Calculated properties

hydrogen interstitial near the heterointerface of an amorphous ZrO2 film on amorphous Al2O3, on the a-ZrO2 side, 4.2 Å from interface 2, bonds: 1 O at charge +1, 2 Zr at charge -2 by HISS (remark: one site in one model; shallow levels aren't counted) => stable charge state at the a-ZrO2 VBM 1 e, stable charge state with the Fermi level at the conduction band minimum of a-ZrO2 -2 e